{"compound": "surface-bound CH3O on the mixed Al/Co-terminated (110) plane of CoAl", "system": "supercell area of 0.91 nm²", "method": "rev-vdW-DF2", "remark": "not checked against measurements; the surface itself rearranges; the program warned about an electronic state", "mean formation energy per adsorbate (12.1 per nm², against CH4(g), H2O(g) and H2(g)) [eV]": 0.75}
{"compound": "Mo", "space_group": "Im-3m, cubic", "system": "unsupported Ø 1.69 nm nanowire with [100] axial orientation, made, longitudinal transport at 300 K, 45 atoms per period", "method": "RPBE on rescaled r2SCAN geometries", "remark": "not checked against measurements", "ballistic conductance (Fermi level shifted by -0.2 eV) [G₀]": 26.5, "ballistic conductance (Fermi level shifted by -0.1 eV) [G₀]": 31.1, "ballistic conductance (Fermi level shifted by +0.1 eV) [G₀]": 31.0, "ballistic conductance (Fermi level shifted by +0.2 eV) [G₀]": 31.1}
{"compound": "reaction Ni(iPr-amd)* → Ni(CH3CH(CH3)NC(CH2)NCH(CH3)CH3)* + H* on Ni/Si-terminated NiSi(111)", "system": "iPr-amd: N,N'-diisopropylacetamidinate", "method": "rev-vdW-DF2", "C-H distance in the transition state (breaking bond) [Å]": 1.70, "magnitude of the transition state's imaginary frequency (rigid slab) [cm-1]": 434, "net Bader charge on the adsorbate in the transition state [e]": -1.51, "zero-point correction to the forward barrier [eV]": -0.22}
{"compound": "WSi2", "space_group": "I4/mmm, tetragonal", "system": "unsupported Ø 0.95 nm nanowire with [110] axial orientation, made, 24-atom W8Si16 repeat unit, axial transport at 300 K", "method": "PBEsol on rescaled r2SCAN geometries", "remark": "not checked against measurements; partly reconstructed from the ideal cut", "ballistic conductance (Fermi level shifted by -0.2 eV) [G₀]": 2.87, "ballistic conductance (Fermi level shifted by -0.1 eV) [G₀]": 2.40, "ballistic conductance (Fermi level shifted by +0.1 eV) [G₀]": 2.68, "ballistic conductance (Fermi level shifted by +0.2 eV) [G₀]": 2.64}
{"compound": "antiparallel bilayer of BN in Ab Cb stacking", "system": "sites labeled bottom to top, uppercase for anions and lowercase for cations", "method": "HSE06 on r2SCAN+rVV10 geometries", "remark": "not checked against measurements", "theoretical band gap [eV]": 5.50}
{"compound": "perovskite SrTiO3 with 1 Y and 1 Ta both substituting for Ti per 4 formula units", "system": "lowest-energy config. found, stress = 0, SG P1, pseudocubic a ≤ b ≤ c", "method": "GGA-PBEsol", "remark": "the same calculation in r2SCAN+rVV10 missed its lab check; the cell is polar, so this may be a frozen ferroelectric's response; omits the quantum motion that keeps real SrTiO3 non-polar", "soft-mode frequency along a [cm-1]": 66, "soft-mode frequency along b [cm-1]": 157, "soft-mode frequency along c [cm-1]": 88, "soft-mode share of the ionic permittivity along a": 0.24, "soft-mode share of the ionic permittivity along b": 0.12, "soft-mode share of the ionic permittivity along c": 0.10}
{"compound": "intralayer Fe interstitial in free-standing monolayer 2H-WSe2", "method": "HSE06", "remark": "the same atoms are lower as another defect; the spin is unsure; such sites, shapes and spins missed their lab check", "net spin moment (charge 0) [μB]": 2}
{"compound": "the reaction Al(CH3CH(CH3)O)(CH3)2* → Al(CH3CH(CH3)O)(CH3)* + CH3* on Al-terminated γ-TiAl(110)", "method": "rev-vdW-DF2", "remark": "this method puts whole depositions too far uphill", "reaction energy (each species adsorbed separately) [eV]": 0.04}
{"compound": "gas-phase dissociative electron attachment e⁻ + RhCp → Rh⁻ + Cp", "method": "PBE0-D3(BJ)//ωB97X-D3(BJ)", "remark": "not checked against measurements; an atom's spin-orbit lowering may be too small", "thermochemical threshold energy at 0 K [eV]": 2.17}
{"compound": "cyclo[CH2CH2CH2CH2CH]* → cyclo[CH2CH2CH2CHCH]* + H* on Si-terminated RhSi(011) (MnP type, b < a < c)", "method": "RPBE//rev-vdW-DF2", "activation barrier from the adsorbed reactant [eV]": 1.24}
{"compound": "Ni3Si", "space_group": "Pm-3m, cubic", "system": "substitutional C (C_Si) in the off-centre configuration", "method": "GGA-PBEsol", "remark": "not checked against measurements", "formation energy relative to that of C's most stable site (extreme Ni-rich limit, where a native defect costs no energy) [eV]": 0.61, "formation energy relative to that of C's most stable site (extreme Si-rich limit, where a native defect costs no energy) [eV]": 2.42, "formation energy relative to that of C's most stable site (chemical potentials midway between their two extremes) [eV]": 1.52}
{"compound": "amorphous InGaZnO4 cooled from the melt at 270 K/ps", "system": "Zn atom (bonded to 5 O; 3.64 Å from the defect) at interstitial H (charge -1; as H on metal; nearest metals Zn at 1.7 Å, In at 1.8 Å, Ga at 2.5 Å, Zn at 3.3 Å and Zn at 3.3 Å)", "method": "r²SCAN", "remark": "such values missed their lab check; a learned potential made the glass; usually not the lowest form at this charge; the sign means little, as η is near 1", "quadrupole coupling C_Q of ⁶⁷Zn [MHz]": 6.5, "field-gradient asymmetry η": 0.96}